Calculated properties

| formula | space group | method | remark | result | experiment |
|---|---|---|---|---|---|
| V2Rh5Ga2Al | R-3m, rhombohedral | r2SCAN | - | E_f -0.7 eV atom⁻¹ | - |
| ilmenite-type ZnSiO3 | R-3 | HSE06 | - | calculated min. direct gap 6.15 eV; ρ 5.24 g cm⁻³; decomposition energy ΔEd (compound minus competing phases) 142 meV/atom | density = 5.253 g/cm³ (ilmenite, X-ray density, powder X-ray diffraction) |
| Y5Fe4CoB5 | P4/n, tetragonal | r2SCAN | the magnetic order is undecided | total magnetic moment per atom 0.4 Bohr magnetons per atom | - |
| BiScIrO6 | P321, trigonal | r²SCAN+rVV10 | - | largest atomic magnetic moment 0.95 Bohr magnetons; energy gain of the FM state over the most stable alternative spin configuration -90 meV per magnetic atom | - |